DFT results

## TaTi3V6Cu2 (R3m)
SG4 results
remark: doubtful: it includes the strain energy of another functional's geometry
formation energy from the elements: 0.0 eV/atom

## Ge4La2PdRh (Amm2), (110) face, 7.7 Å thick film
optB88-vdW results
electronic density of states near the Fermi level (within about 0.2 eV): 0.575 states/eV per atom

## AlCoMoTi (F-43m), point defect Nb_Ti, 25% Nb doping
DFT-r2SCAN results
electronic density of states near the Fermi level (within about 0.4 eV): 0.682 states/eV per atom
spin polarization near the Fermi level: -6.36 %
net μ_spin per cell: 14.52 Bohr magnetons
maximum local spin moment: 1.876 Bohr magnetons

## CoIr2Ru3 (P-3m1), (10-10) face, 4.6 Å thick film
DFT-PBEsol results
magnetic moment per atom: 0.3 μ_B/atom

## stannite Cu2HgSe4Sn (I-42m), point defect Ag_Cu, on 1 of 8 sublattice sites
DFT (LDA) results
computed energy gap between occupied and unoccupied states: 0.000 eV

## AlGa2Zr6, (10-10) film, about 13 Å thick, orientation given in the ordered crystal's axes, with zinc in place of the outermost gallium
DFT-HSE06 results
electronic density of states near the Fermi level (within about 0.2 eV): 1.092 states/eV per atom

## NiSb2 (Pa-3), (001) surface, 12.4 Å film
DFT-PBEsol results
computed bandgap energy: 0.0 eV

## CoFeSi (Pnma), (010) face, 3.7 Å thick film
DFT-HSE06 results
remark: doubtful
WF: 4.3 eV

## In3N2As (P3m1), P substituting for As (site 2 of 2), 1 in 6
r²SCAN+D3(BJ)-ATM results
remark: doubtful: it includes the strain energy of another functional's geometry
ΔE_sub: -0.3 eV

## Cs4IrOS3 (P1)
DFT (LDA) results
remark: not the ground state; doubtful: it includes the strain energy of another functional's geometry
energy relative to the composition-weighted average of Cs4IrO4 and Cs4IrS4 in their C2/m forms: 20.55 meV/atom

## UCu2P2 (P-3m1), (11-20) surface, 5.8 Å film
DFT-PBEsol results
remark: doubtful
magnetic moment per atom: 0.4 μ_B/atom

## HfVBr6 (P-31m), neutral Hf interstitial, 24-atom cell
HSE06+D3(BJ) results
computed widest DOS gap near the Fermi level EF: 1.019 eV
net μ_spin per cell: 7 Bohr magnetons
maximum local spin moment: 2.550 Bohr magnetons

## Sr2Ca2SbBiO (I4mm), (100) surface, 4.8 Å film
DFT-PBEsol results
conduction band minimum below the vacuum level: 2.5 eV

## AuBPd3Y (P-31m), neutral point defect B_i, 36-atom supercell, referenced to the pure elements
DFT-PBEsol results
formation enthalpy: 1.8 eV

## CCr2LaSi2 (P4/mmm), point defect Sb_Cr, on 1 of 8 sublattice sites
DFT-HSE06 results
remark: doubtful: the cell isn't fully relaxed
electronic density of states near the Fermi level (within about 0.4 eV): 0.273 states/eV per atom
spin polarization near the Fermi level: 29.91 %
net μ_spin per cell: 16.24 Bohr magnetons
maximum local spin moment: 2.853 Bohr magnetons

## CaMgYZn, (110) film, about 10 Å thick, with Ba for the outermost Ca
DFT-r2SCAN results
WF: 2.7 eV